DFT (PBEsol) gives tetragonal dimolybdenum nitride (-1.5% equibiaxial strain in (001), other strain components zero) a mean distance to the nearest neighbour of 2.073 Å, a shortest distance from N to its first shell of neighbours of 2.073 Å and a longest distance from N to its first shell of neighbours of 2.078 Å. DFT (PBEsol) gives zirconium orthosilicate (ZrSiO4) (F-43m, #216) (-1.5% equibiaxial strain in (110), other strain components zero) a mean distance to the nearest neighbour of 1.663 Å, a shortest distance from Zr to its first shell of neighbours of 1.919 Å and a longest distance from Zr to its first shell of neighbours of 1.925 Å. DFT (PBEsol) gives RuCoB2 (ruthenium cobalt boride) (I-4m2, #119) (cell parameters taken from FeCoB2) a mean distance to the nearest neighbour of 1.892 Å and a mean distance from the Ru site to its 7 nearest neighbours of 2.179 Å. DFT (PBEsol) gives K2CoNiF6 (P4/mmm) (+1% biaxial strain in the (001) plane, other dimensions held) (remark: doubtful: the run may have ended in a false, metastable or unconverged electronic or spin state) a mean distance to the nearest neighbour of 2.158 Å, a shortest distance from Co to its first shell of neighbours of 2.017 Å and a longest distance from Co to its first shell of neighbours of 2.019 Å. DFT (PBEsol) gives ordered ZnGe0.5Si0.5N2 (Pc, #7) (+2% uniaxial deformation along [001], cell otherwise fixed) a mean distance to the nearest neighbour of 1.854 Å, a shortest distance from Ge to its first shell of neighbours of 1.851 Å and a longest distance from Ge to its first shell of neighbours of 1.872 Å. DFT (LDA) gives ordered Zr0.5Ti0.5O2 (I-4m2, #119) (+2% equibiaxial strain in (001), other strain components zero) a mean distance to the nearest neighbour of 1.987 Å, a shortest distance from Ti to its first shell of neighbours of 1.957 Å and a longest distance from Ti to its first shell of neighbours of 2.002 Å. DFT (PBEsol) gives Mo3CrN4 (molybdenum chromium nitride) (P-6m2, #187) (+1.6% equibiaxial strain in (0001), other strain components zero) a mean distance to the nearest neighbour of 2.116 Å, a shortest distance from N to its first shell of neighbours of 2.061 Å and a longest distance from N to its first shell of neighbours of 2.213 Å. DFT (PBEsol) gives rutile-type silicon dioxide (-3.6% uniaxial deformation along [110], cell otherwise fixed) a mean distance to the nearest neighbour of 1.752 Å, a shortest distance from Si to its first shell of neighbours of 1.741 Å and a longest distance from Si to its first shell of neighbours of 1.806 Å. DFT (PBEsol) gives ZnS3 (zinc sulfide) (Pmm2, #25) (cell parameters taken from MgS3) (remark: doubtful: the k-mesh, or the interpolation on it, may be too coarse) a mean distance to the nearest neighbour of 2.342 Å and a mean distance from the Zn site to its 6 nearest neighbours of 2.708 Å. DFT (PBE) predicts that a sheet of InGaSe2 has a mean distance to the nearest neighbour of 2.594 Å, a height between the outermost atoms of 5.128 Å, a lattice constant a of 3.944 Å and a mean distance from the Se site to its 3 nearest neighbours of 2.594 Å. DFT (PBEsol) predicts that cubic perovskite strontium cobaltite (+1% equibiaxial strain in (001), other strain components zero) has a mean distance to the nearest neighbour of 2.057 Å, a shortest distance from Sr to its first shell of neighbours of 2.687 Å and a longest distance from Sr to its first shell of neighbours of 2.700 Å. PBE+D3(BJ) gives Br2P5 (R-3m, #166) (cell parameters taken from P5I2) a mean distance to the nearest neighbour of 2.516 Å and a mean distance from the Br site to its 3 nearest neighbours of 2.777 Å. DFT (LDA) gives a free-standing 2D crystal of antimony(III) telluride (Sb2Te3) (+1% in-plane biaxial strain) a mean distance to the nearest neighbour of 3.007 Å, a height between the outermost atoms of 7.246 Å, a shortest distance from Te to its first shell of neighbours of 2.976 Å and a longest distance from Te to its first shell of neighbours of 3.130 Å. PBE+D3(BJ) predicts that SSeW (P3m1, #156) (+1.5% uniaxial deformation along [11-20], cell otherwise fixed) has a mean distance to the nearest neighbour of 2.461 Å, a shortest distance from W to its first shell of neighbours of 2.411 Å and a longest distance from W to its first shell of neighbours of 2.540 Å. DFT (PBEsol) predicts that Cu3Au-type Pt3Ti (cell parameters taken from TiAl3) has a mean distance to the nearest neighbour of 2.792 Å and a mean distance from the Pt site to its 12 nearest neighbours of 2.792 Å. DFT (PBEsol) predicts that niobium monocarbide (NbC) (P6_3/mmc, #194) (cell parameters taken from NbN) has a mean distance to the nearest neighbour of 2.193 Å and a mean distance from the C site to its 6 nearest neighbours of 2.193 Å. DFT (PBE) predicts that ordered Al0.75Ga0.25Sb0.5As0.5 (Fmm2, #42) (+1.6% equibiaxial strain in (001), other strain components zero) has a mean distance to the nearest neighbour of 2.587 Å, a shortest distance from As to its first shell of neighbours of 2.553 Å and a longest distance from As to its first shell of neighbours of 2.578 Å. PBE+D3(BJ) gives NbSe6Te2W3 (Pm, #6) (+1.6% uniaxial deformation along [010], cell otherwise fixed) a mean distance to the nearest neighbour of 2.575 Å, a shortest distance from Te to its first shell of neighbours of 2.727 Å and a longest distance from Te to its first shell of neighbours of 2.770 Å. DFT (PBEsol) gives Ta2NbN3 (tantalum niobium nitride) (P-6, #174) (+2% equibiaxial strain in (10-10), other strain components zero) a mean distance to the nearest neighbour of 2.090 Å, a shortest distance from Nb to its first shell of neighbours of 2.194 Å and a longest distance from Nb to its first shell of neighbours of 2.208 Å. rVV10 gives PbZnSe2 (lead zinc selenide) (P3m1, #156) (cell parameters taken from PbZnS2) a mean distance to the nearest neighbour of 2.514 Å and a mean distance from the Se site to its first shell of neighbours of 2.581 Å. DFT (PBEsol) predicts that CrNbO10S2 (P4, #75) (+3% uniaxial deformation along [100], cell otherwise fixed) has a mean distance to the nearest neighbour of 1.582 Å, a shortest distance from Nb to its first shell of neighbours of 1.901 Å and a longest distance from Nb to its first shell of neighbours of 2.082 Å. DFT (PBE) predicts that ordered Ba0.5Ca0.5RuO3 (Imm2, #44) (cell parameters taken from BaSrRu2O6) has a mean distance to the nearest neighbour of 2.119 Å and a mean distance from the Ca site to its 12 nearest neighbours of 2.836 Å. DFT (PBE) gives GaAl6P7 (gallium aluminum phosphide) (R3m, #160) (cell parameters taken from GaAl6As7) a mean distance to the nearest neighbour of 2.481 Å and a mean distance from the P site to its 4 nearest neighbours of 2.483 Å. DFT (PBEsol) gives ordered Sn0.125Si0.875C (Pm, #6) (+3% shear, axes [010] and [100]) a mean distance to the nearest neighbour of 1.891 Å, a shortest distance from Si to its first shell of neighbours of 1.822 Å and a longest distance from Si to its first shell of neighbours of 1.964 Å.